DFT results

We ran r2SCAN+DMFT at 600 K with a fixed double counting on Co5In11 in No. 10 (double counting: fixed, bands: r2scan, kelvin: 600) (remark: with mostly assumed scattering) and found that its paramagnet's power factor at 600 K by DMFT is 12.4 μW/(cm K²) and its paramagnet's electronic thermal conductivity at 600 K by DMFT is 6.2 W/(m K).
When Mn4FeAl5Si5 in No. 107 (double counting: fixed, bands: r2scan, kelvin: 600) is calculated with r2SCAN+DMFT at 600 K with a fixed double counting (remark: sensitive to the assumed scattering), the paramagnet's power factor at 600 K by DMFT is 10.2 μW/(cm K²).
When Ti2Fe7Al2Si in No. 71 (double counting: fixed, bands: r2scan, kelvin: 600) is calculated with r2SCAN+DMFT at 600 K with a fixed double counting (remark: with mostly assumed scattering), the paramagnet's power factor at 600 K by DMFT is 1.0 μW/(cm K²) and the paramagnet's electronic thermal conductivity at 600 K by DMFT is 2.7 W/(m K).
We ran r2SCAN+DMFT at 600 K with a fixed double counting on V3Mn15Fe3Si7 in No. 146 (double counting: fixed, bands: r2scan, kelvin: 600) (remark: with mostly assumed scattering) and found that its paramagnet's power factor at 600 K by DMFT is 10.0 μW/(cm K²) and its paramagnet's electronic thermal conductivity at 600 K by DMFT is 7.8 W/(m K).
We ran r2SCAN+DMFT at 600 K with a fixed double counting on Co5CdIn10 in No. 10 (remark: with mostly assumed scattering) and found that its paramagnet's power factor at 600 K by DMFT is 4.5 μW/(cm K²) and its paramagnet's electronic thermal conductivity at 600 K by DMFT is 7.1 W/(m K).
When Mg2IrTcO6 in Pc (u: 4.0, double counting: following, bands: r2scan, kelvin: 600) is calculated with r2SCAN+DMFT at 600 K with U = 4 eV (remark: with mostly assumed scattering), the paramagnet's power factor at 600 K by DMFT is 3.1 μW/(cm K²) and the paramagnet's electronic thermal conductivity at 600 K by DMFT is 3.9 W/(m K).
We ran r2SCAN+DMFT at 600 K with a fixed double counting on Mg2MnAu3Sb3 in I-4m2 (remark: sensitive to the assumed scattering) and found that its paramagnet's power factor at 600 K by DMFT is 15.6 μW/(cm K²).
When ScMnCo4Al2 in No. 123 (double counting: fixed, bands: r2scan, kelvin: 600) is calculated with r2SCAN+DMFT at 600 K with a fixed double counting (remark: sensitive to the assumed scattering), the paramagnet's power factor at 600 K by DMFT is 3.7 μW/(cm K²).
When NiPdO2 in No. 166 (double counting: following, bands: r2scan, kelvin: 600) is calculated with r2SCAN+DMFT at 600 K (remark: with mostly assumed scattering), the paramagnet's power factor at 600 K by DMFT is 0.0 μW/(cm K²) and the paramagnet's electronic thermal conductivity at 600 K by DMFT is 30.9 W/(m K).
When Ti4V4Fe15Si9 in F-43m (double counting: fixed, bands: pbesol, kelvin: 600) is calculated with PBEsol+DMFT at 600 K with a fixed double counting (remark: sensitive to the assumed scattering), the paramagnet's power factor at 600 K by DMFT is 18.8 μW/(cm K²).
When TiMnCo4Zn2 in P4/mmm (double counting: fixed, bands: r2scan, kelvin: 600) is calculated with r2SCAN+DMFT at 600 K with a fixed double counting (remark: sensitive to the assumed scattering), the paramagnet's power factor at 600 K by DMFT is 0.0 μW/(cm K²).
When MnIrO4 in No. 65 (double counting: following, bands: r2scan, kelvin: 600) is calculated with r2SCAN+DMFT at 600 K (remark: with mostly assumed scattering), the paramagnet's power factor at 600 K by DMFT is 0.1 μW/(cm K²) and the paramagnet's electronic thermal conductivity at 600 K by DMFT is 6.5 W/(m K).
We ran r2SCAN+DMFT at 600 K with a fixed double counting on Zr6MnCo12ZnAl6 in No. 148 (double counting: fixed, bands: r2scan, kelvin: 600) (remark: with mostly assumed scattering) and found that its paramagnet's power factor at 600 K by DMFT is 0.5 μW/(cm K²) and its paramagnet's electronic thermal conductivity at 600 K by DMFT is 5.2 W/(m K).
When iron monostannide in No. 123 (double counting: fixed, bands: r2scan, kelvin: 600) is calculated with r2SCAN+DMFT at 600 K with a fixed double counting (remark: with mostly assumed scattering), the paramagnet's power factor at 600 K by DMFT is 0.1 μW/(cm K²) and the paramagnet's electronic thermal conductivity at 600 K by DMFT is 21.6 W/(m K).